Computed values

formula, space group, method, plasma frequency [eV], rms Fermi velocity [×10⁵ m/s], resistivity times mean free path [×10⁻¹⁶ Ω m²], lowest plasma frequency [eV], highest plasma frequency [eV], resistivity times mean free path along best axis [×10⁻¹⁶ Ω m²]
monoclinic Au3Ag2Pt2, No. 12, r2SCAN, 5.42, 7.32, 13.1, 5.12, 5.65, 11.9
orthorhombic Ga3Ni2La, No. 63, r2SCAN, 3.20, 3.79, 19.8, 2.98, 3.53, 17.4
monoclinic PtPd4Ta, No. 12, r2SCAN, 4.46, 4.02, 11.0, 4.14, 4.87, 9.43
rhombohedral Cu4NaSb2, No. 166, r2SCAN, 4.42, 7.66, 20.9, 0.57, 5.40, 14.1
Th6As2P3S, C2/m, r2SCAN+rVV10, 4.25, 5.72, 16.7, 3.76, 4.56, 14.9
tetragonal Al3RhTi12, No. 123, r2SCAN, 1.75, 1.32, 23.5, 1.51, 1.85, 20.7
orthorhombic Pd2La2Si, No. 71, r2SCAN, 2.66, 4.52, 32.8, 2.32, 2.98, 28.8
triclinic Fe2V4Nb3, No. 2, r2SCAN, 2.99, 2.52, 16.3, 2.67, 3.21, 14.3